Simulation summary

Within r2SCAN+rVV10, a (3 0 1) slab of CoNi8 (I4/mmm) is found to have a WF of 5.04 eV. A (11-20) slab of CoNiSi4 (R-3m) (spin-paired calculation) was studied in DFT (r2SCAN), where its WF equals 5.03 eV.